Simulation summary

a 3-atom Mn cluster on monolayer 1T-PtSe2 (lowest flat-lying form) was studied in r2SCAN+rVV10 (remark: a lower structure may have been missed; the flat form may be barely stable, or a saddle; the flat form isn't level), where its minimum Mn-Mn interatomic distance in the cluster equals 2.62 Å, its nearest-neighbor distance to a surface Se atom equals 2.50 Å, its net Bader charge of the cluster equals 1.58 e, its total Hirshfeld spin moment of the cluster equals 5.0 Bohr magnetons and its cluster–support adhesion energy, E_adh (gas-phase cluster fixed in the adsorbed geometry as reference, positive for binding) equals 3.31 eV.
a 6-atom Mn cluster on the bare TaC(100) surface (lowest flat-lying form) was studied in r2SCAN+rVV10, where its minimum Mn-Mn interatomic distance in the cluster equals 2.78 Å, its nearest-neighbor distance to a surface C atom equals 2.04 Å, its net Bader charge of the cluster equals 1.70 e, its total Hirshfeld spin moment of the cluster equals 0.0 Bohr magnetons and its cluster–support adhesion energy, E_adh (gas-phase cluster fixed in the adsorbed geometry as reference, positive for binding) equals 12.95 eV.
the Mn_2 cluster on Ru(0001) with a 1/4 ML (2×2) O overlayer in hcp hollow sites (lowest flat-lying form) was studied in r2SCAN+rVV10 (remark: the slab's magnetism may be an artefact), where its minimum Mn-Mn interatomic distance in the cluster equals 2.68 Å, its nearest-neighbor distance to a surface O atom equals 1.99 Å, its net Bader charge of the cluster equals 1.42 e, its total Hirshfeld spin moment of the cluster equals 0.0 Bohr magnetons and its cluster–support adhesion energy, E_adh (gas-phase cluster fixed in the adsorbed geometry as reference, positive for binding) equals 6.22 eV.
Within r2SCAN+rVV10, Mn6 cluster on Pt(111) (lowest heaped or upright form) is found to have a minimum Mn-Mn interatomic distance in the cluster of 2.64 Å, a nearest-neighbor distance to a surface Pt atom of 2.48 Å, a net Bader charge of the cluster of 3.36 e, a total Hirshfeld spin moment of the cluster of 0.5 Bohr magnetons and a cluster–support adhesion energy, E_adh (gas-phase cluster fixed in the adsorbed geometry as reference, positive for binding) of 17.25 eV.
Mn5 cluster adsorbed on the bare theta-TaN(0001) surface with Ta termination (lowest heaped or upright form) was studied in PBEsol (remark: the heaped form may be barely stable, or a saddle), where its minimum Mn-Mn interatomic distance in the cluster equals 2.21 Å, its nearest-neighbor distance to a surface Ta atom equals 2.39 Å, its net Bader charge of the cluster equals -0.75 e, its total Hirshfeld spin moment of the cluster equals 1.2 Bohr magnetons and its cluster–support adhesion energy, E_adh (gas-phase cluster fixed in the adsorbed geometry as reference, positive for binding) equals 11.82 eV.
Within PBEsol, a 5-atom Mn cluster on bare β-Mo2N(001) (lowest flat-lying form) is found to have a minimum Mn-Mn interatomic distance in the cluster of 2.74 Å, a nearest-neighbor distance to a surface N atom of 1.85 Å, a net Bader charge of the cluster of 0.73 e, a total Hirshfeld spin moment of the cluster of 12.2 Bohr magnetons and a cluster–support adhesion energy, E_adh (gas-phase cluster fixed in the adsorbed geometry as reference, positive for binding) of 13.97 eV.
Within r2SCAN+rVV10, a 2-atom Mn cluster on bare NiSi(010), in the setting Pnma, whose b is the shortest axis (lowest form found, including any reaction with the surface) (remark: may include a change of the surface itself; it reacts with the surface, and a lower structure may well be missing; the thin slab distorts; the surface is metastable, as it has a lower form) is found to have a minimum Mn-Mn interatomic distance in the cluster of 3.04 Å, a nearest-neighbor distance to a surface Si atom of 2.42 Å, a net Bader charge of the cluster of 1.33 e, a total Hirshfeld spin moment of the cluster of 8.1 Bohr magnetons and a cluster–support adhesion energy, E_adh (gas-phase cluster fixed in the adsorbed geometry as reference, positive for binding) of 7.48 eV.